First-principles data

When tetragonal RbBe2PS in I4mm is calculated with DFT (r2SCAN), the magnetic moment is 0.00 μB/atom.